| formula | space group | case | functional | remark | isotropic ⁸⁷Sr hyperfine coupling constant [MHz] | b(⁸⁷Sr) (hyperfine convention A∥ = a + 2b) [MHz] |
|---|---|---|---|---|---|---|
| antiferrodistortive SrTiO3 | - | Ag_Ti, charge -1, spin 1, about C1 symmetry, nucleus: Sr with 12 O at 2.60 to 2.98 Å, 3.37 Å from the atom with the most spin, mean of 4 alike | DD-PBE0 on HSE06 geometries | some of the distortion may be the host's own; the isotropic part lacks core polarization | 0.55 | -0.02 |
| hexagonal La2O3 | P-3m1 | Al on La's site next to Sr on La's site, charge 0, spin 1/2, about C1 symmetry, nucleus: Sr with 6 O at 2.39 to 2.81 Å, part of the defect, 5.46 Å from the atom with the most spin | r2SCAN on HSE06 geometries | a lower, rearranged state exists; the isotropic part lacks core polarization | 0.42 | -0.07 |